Q: What does RPBE give for substitutional Cl (on Si) at the (101) twin interface in Strukturbericht C54 TiSi2 (1.24 solute atoms per nm², with a the shortest axis and c the longest) (remark: not checked against measurements; the solute's site lies off the boundary plane)?
A: The segregation energy at the most favorable site relative to the corresponding bulk TiSi2 site, negative if segregating is 0.01 eV.